Simulation summary

Task: estimate the r²SCAN+rVV10 result for NaLiTaNbO6 in R3, no. 146 (remark: doubtful).
Answer: harmonic average of the effective mass of holes over crystal directions 2.215 m_0

Task: estimate the r2SCAN result for the Hf3TiC2N2(110) surface in P4mm, no. 99 (4.5 Å thick).
Answer: work function 2.56 eV

Q: What does LAK give for ZnAl2 in P-3m1, no. 164 (-3% biaxial strain in the (0001) plane ({111} of the parent cubic lattice)) (remark: doubtful)?
A: The DOS within ~0.4 eV of EF is 0.302 states/eV per atom.

Task: estimate the PBE result for ZnSnO3 (zinc tin trioxide) in C2/m, no. 12.
Answer: θD from elastic constants 338.2 K

Task: estimate the PBE result for CuAu-I Al0.5Ga0.5As.
Answer: average volume per atom 23.8 A^3/atom

Task: estimate the PBE result for Zn substituting for Sn (12-fold site) in La3Co4Sn13 in Pm-3n (1 in 26).
Answer: DOS within ~0.4 eV of EF 0.405 states/eV per atom

Q: What does PBEsol give for the (001) surface of PtSn4 in Ccce (9.8 Å film) (remark: doubtful: it includes the strain energy of another functional's geometry)?
A: The E_surf is 0.80 J m⁻².

Q: What does PBEsol+D3(BJ) give for Ga substituting for Si in SiC in R3m (under -1% of biaxial strain in the (111) plane, 1 in 16)?
A: The calculated widest band gap in the vicinity of the Fermi level is 1.195 eV and the calculated occupied-unoccupied gap is 0.000 eV.
When undoped SiC (phase not stated) is measured, the band gap is 3.26 eV.

Task: estimate the r2SCAN result for ordered MoGe0.5Si1.5 in Amm2, no. 38 (remark: doubtful).
Answer: DOS within ~0.2 eV of EF 0.074 states/eV per atom

Q: What does PBEsol give for a neutral Se-on-Mo antisite (site 1 of 3) in WMo3Se8 in Pmm2 (24-atom cell) (remark: doubtful: the moment doesn't fit the electron count, so bands are partly filled on this k-mesh)?
A: The net spin magnetic moment per cell is 0.766 μB and the maximum local spin moment is 0.400 μB.

Task: estimate the WC result for a 2D form of Ge2SiH.
Answer: EA 3.73 eV

Q: What does PBEsol give for Hf2PtNiGe2 in R3m, no. 160?
A: The enthalpy of formation is -0.87 eV per atom.

Task: estimate the LDA result for the ordered Zr0.5Ti0.5Si(100) surface in Pmn2_1, no. 31 (5.5 Å thick).
Answer: DOS within ~0.2 eV of EF 0.554 states/eV per atom

Task: estimate the HSE06 result for the gallium(III) antimonide-I(110) surface (10.8 Å thick).
Answer: EA 3.80 eV
Experimentally, it has an electron affinity of 4.06 eV (single crystal, (110) face, photoelectric threshold minus gap).

Task: estimate the PBE+D3(BJ) result for the (110) surface of chalcopyrite CuGaSe2 in I-42d (4.0 Å film).
Answer: ionization energy 5.55 eV

Task: estimate the AM05 result for the AlSc2N3(001) surface in Immm, no. 71 (18.5 Å thick).
Answer: ionization energy 3.28 eV

Q: What does PBEsol give for the thortveitite-type YDS(110) surface (16.3 Å thick)?
A: The ionization energy is 6.35 eV.

Task: estimate the PBEsol result for Cl substituting for Te in Te in P3121 (1 in 27) (remark: doubtful: it includes the strain energy of another functional's geometry).
Answer: substitution energy -0.35 eV

Task: estimate the r2SCAN result for a (100) film of VO2 (about 11 Å thick, with Se for the outermost O) (remark: doubtful).
Answer: work function 5.19 eV

Task: estimate the PBEsol result for a neutral H interstitial defect in K2TaNbO6 in P4/mmm, no. 123 (30-atom cell, chemical potentials of the pure elements).
Answer: defect formation enthalpy ΔHf 3.07 eV

Q: What does PBE give for the Pb3HgSeTe3(010) surface in Amm2, no. 38 (12.1 Å thick)?
A: The EA is 3.54 eV.

Q: What does r2SCAN give for the ordered Hf0.5Ti0.5Si(010) surface in P2_1/m, no. 11 (5.5 Å thick)?
A: The average nearest-neighbor distance is 2.485 Å, the distance between the top and bottom atomic planes of the slab is 3.944 Å and the shortest interatomic contact is 2.377 Å.

Task: estimate the HSE06 result for the zinc-blende mercury(II) selenide(110) surface in F-43m, no. 216 (6.6 Å thick).
Answer: ionization energy 5.87 eV
When HgSe (F-43m) is measured, the ionisation energy is 5.8 eV (photoelectric threshold).

Q: What does rSCAN give for Ta2VC3 in Immm?
A: The DOS within ~0.4 eV of EF is 0.445 states/eV per atom.